Calculated properties

Compound	System	Functional	Remark	Internuclear distance of the gallium-nitrogen bond [Å]	Internuclear distance of the gallium-carbon bond [Å]	Shortest adsorbate–surface Ga–O distance [Å]	Maximum bond length r_max(Ga–O_surf) [Å]	Vertical position with respect to the top non-H surface atom prior to adsorption [Å]
α-cristobalite SiO2(101) with 4.9 Q³ silanols/nm²	Ga atom (in CH5GaN; bonded to N and C, and to 2 O of the surface) of the adsorbed product of the step O-GaMe2* + NH3 → O-GaMe(NH2)* + CH4 (earlier: GaMe3 binds at O-H and loses Me as CH4), coverage 0.61 × 10¹⁴ cm⁻²	r2SCAN+rVV10	the product may have lower forms	1.89	1.93	1.84	2.14	0.9